Computed values

[r²SCAN, from the optical spectrum] Heusler Cu₂ZrAl: free-carrier plasma frequency ωp = 5.47 eV
[r²SCAN, from the optical spectrum] Rh₇Ir₂ (space group #162): free-carrier plasma frequency ωp = 8.20 eV
[r²SCAN, from the optical spectrum] Zr3TlN (space group Pm-3m): free-carrier plasma frequency ωp = 2.43 eV
[r²SCAN, from the optical spectrum] Ba2Nb5O9 (space group P4/mmm): free-carrier plasma frequency ωp = 3.08 eV
[r²SCAN, from the optical spectrum] Cu₃Si (tricopper silicide) (space group #194): free-carrier plasma frequency ωp = 7.42 eV
[r²SCAN, from the optical spectrum] Ti₂InC (space group #194): free-carrier plasma frequency ωp = 3.62 eV
[r²SCAN, from the optical spectrum] Nb₇B₄C₄ (space group #71): free-carrier plasma frequency ωp = 3.79 eV
[PBEsol, from the optical spectrum] YAu₂Si₂ (space group #139), wavelength: 633, thickness: 10: free-carrier plasma frequency ωp = 4.98 eV
[r²SCAN, from the optical spectrum] Fe₇Ni₅ (space group #123): free-carrier plasma frequency ωp = 6.78 eV
[r²SCAN+rVV10, from the optical spectrum] CuSn₂Sb₃ (space group #160): free-carrier plasma frequency ωp = 7.72 eV
[r²SCAN, from the optical spectrum] Zr₂NiP (space group #11): free-carrier plasma frequency ωp = 3.11 eV
[r²SCAN, from the optical spectrum] Zr₃Te₂ (space group #139): free-carrier plasma frequency ωp = 2.96 eV
[r²SCAN, from the optical spectrum] C54 titanium disilicide (space group #70): free-carrier plasma frequency ωp = 5.32 eV [lab value: plasma energy = 4.2 eV (optical)]
[r²SCAN, from the optical spectrum] Y2In (space group P63/mmc), wavelength: 633, thickness: 10: free-carrier plasma frequency ωp = 2.95 eV
[r²SCAN+rVV10, from the optical spectrum] Nb₆Mo₃Ru (space group #11): free-carrier plasma frequency ωp = 5.60 eV
[r²SCAN, from the optical spectrum] TiIr₃Al₂ (space group #123): free-carrier plasma frequency ωp = 5.53 eV